Calculated properties

BaNb7O9 (space group #123), bismuth substituting for niobium (site 3 of 3), 1 in 14 by PET-MAD-S 1.6 (machine-learned potential) => energy of substitution 4.92 eV
Ta6VFe (space group #139), neutral iron-site vacancy, 32-atom cell by DFT-r2SCAN => DOS within ~0.4 eV of EF 1.053 states/eV per atom
Mn2Rh3Sb (space group #164), (11-20)-oriented surface, 8.7 Å film by DFT-r2SCAN => DOS within ~0.2 eV of EF 0.490 states/eV per atom, near-EF spin polarization 7.74 %, max. atomic spin moment ms 4.314 Bohr magnetons
La3Y2 (space group #166), (10-11)-oriented surface, 9.3 Å film by DFT-PBEsol => work function Φ 3.11 eV
MoReS3Se (space group #25), bismuth substituting for rhenium (next to 4 S and 2 Se), 1 in 4 by MACE-MPA-0 (machine-learned potential) (remark: doubtful: it includes the strain energy of another functional's geometry) => energy of substitution 4.00 eV
Hf2NbZr3GeSi2 (space group Amm2) by PET-MAD-S 1.6 (machine-learned potential) => Debye temperature ΘD from the average sound velocity 347.9 K
ScNbAs (space group #129) by DFT-r2SCAN => unit cell dimension a 3.856 Å, lattice parameter c 7.451 Å
Ga6AlP2As5 (space group Cm) by DFT-PBEsol => calculated widest gap in the density of states around EF 0.943 eV, calculated HOMO-LUMO energy gap ΔEHL 0.943 eV
Mg3CdZn2S6 (space group #8), neutral antisite zinc on the magnesium sublattice (site 3 of 3), 36-atom cell by DFT-HSE06 => calculated widest gap in the density of states around EF 3.287 eV, calculated HOMO-LUMO energy gap ΔEHL 3.287 eV
In8Te3Se4S (space group #6), iodine substituting for tellurium (site 1 of 3), 1 in 6 by r²SCAN+D3(BJ) => unit cell dimension a 7.124 Å, b lattice parameter 4.127 Å, lattice parameter c 17.30 Å, mean dopant–neighbour distance over the 3 closest atoms 3.063 Å, atomic volume change ΔΩ/Ω0 0.245 %
GeCr2VS6 (space group #146) by DFT-r2SCAN => magnetic moment 0.75 μB/atom
InGaO2 (space group R-3m), (11-20) surface, 7.5 Å film by r²SCAN+D3(BJ)-ATM => calculated band gap 0.00 eV
MoPtNi4 (space group F-43m), neutral Pt vacancy, 24-atom cell, from the pure elements by rev-vdW-DF2 (remark: doubtful: it includes the strain energy of another functional's geometry) => defect formation enthalpy ΔHf 2.93 eV
Mg3Zn4O7 (space group Imm2), neutral Zn vacancy (site 2 of 2), 28-atom cell, from the pure elements by DFT (LDA) (remark: doubtful: it includes the strain energy of another functional's geometry) => defect formation enthalpy ΔHf 6.27 eV
ScGa5Al2N8 (space group #8), tin substituting for gallium (site 5 of 5), 1 in 10 by mBEEF (remark: doubtful: it includes the strain energy of another functional's geometry) => energy of substitution 3.36 eV
FrTlCl3 (space group #148), rubidium substituting for francium, 1 in 6 by DFT-PBEsol => unit cell dimension a 7.903 Å, lattice parameter c 18.64 Å, atomic volume change ΔΩ/Ω0 -0.669 %
Ba2UZnO6 (space group #225), neutral oxygen-site vacancy, 40-atom cell, from the pure elements by DFT-PBEsol => defect formation enthalpy ΔHf 4.79 eV
CaZrMn4Si4 (space group P4/mmm), Al substituting for Si (site 2 of 2), 1 in 16 by DFT-PBEsol => DOS within ~0.4 eV of EF 0.641 states/eV per atom, total magnetization of the cell 30.02 Bohr magnetons, max. atomic spin moment ms 1.963 Bohr magnetons
IrNi2 (space group #139), platinum substituting for iridium, 20% Pt by DFT-PBEsol => unit cell dimension a 2.622 Å, lattice parameter c 10.28 Å, mean dopant–neighbour distance over the 12 closest atoms 2.594 Å, atomic volume change ΔΩ/Ω0 0.502 %
Nb2MnPd (space group P4/mmm), (110) surface, 8.1 Å film by HSE03 => calculated band gap 0.00 eV
Pt4GaSn (space group P4/mmm), (101) surface, 13.7 Å film by DFT-PBEsol (remark: doubtful) => DOS within ~0.2 eV of EF 0.436 states/eV per atom
TeO3 (space group #167), (10-10)-oriented surface, 7.2 Å film by DFT-r2SCAN => electron affinity (EA) 7.25 eV
VPd5Au2 (space group I4/mmm), (100) surface, 3.9 Å film by PBEsol+DMFT => long-time d-shell moment in the paramagnet (maximum over sites) 1.104 Bohr magnetons, max. d-shell μ_inst 2.049 Bohr magnetons, ratio of the quasiparticle effective mass to the band mass 1.730
VRh2Ga (space group I4/mmm), (100) surface, 7.8 Å film by DFT-PBEsol => work function Φ 4.71 eV
Hf2CSe (space group #160), (11-20)-oriented surface, 5.1 Å film by DFT-r2SCAN => mean nearest-neighbor separation 2.285 Å, distance between the top and bottom atomic planes of the slab 4.382 Å, minimum interatomic distance 2.126 Å
Hf3TiS7Se (space group #8) by r²SCAN+D3(BJ) => unit cell dimension a 13.36 Å, b lattice parameter 3.595 Å, lattice parameter c 12.43 Å
Ge6Si5C3 (space group #8), phosphorus substituting for carbon (next to 4 Ge), 1 in 6 by AM05 => DOS within ~0.4 eV of EF 0.129 states/eV per atom
ZrNi2Al5 (space group #139), (1 0 0)-oriented surface, 6.0 Å film by DFT-HSE06 (remark: doubtful: the k-mesh, or the interpolation on it, may be too coarse) => work function Φ 4.47 eV
Y3GaN (space group Pm-3m), neutral Ga vacancy, 40-atom cell by DFT-r2SCAN => mean radial displacement of the defect's first coordination shell (positive outward) 0.049 Å, greatest distance moved by any host atom 0.049 Å
MgCdHg2S4 (space group #115) by rev-vdW-DF2 (remark: doubtful: it includes the strain energy of another functional's geometry) => formation energy referenced to the P-4m2 phases of MgCd3S4 and MgHg3S4 1.833 meV atom⁻¹
MoIrAl (space group Imma) by DFT-r2SCAN => average volume per atom 14.7 Å^3/atom
MgHg4Te5 (space group Cm), Sb substituting for Te (site 5 of 5), 1 in 15 by MS1 (remark: doubtful: it includes the strain energy of another functional's geometry) => energy of substitution 1.10 eV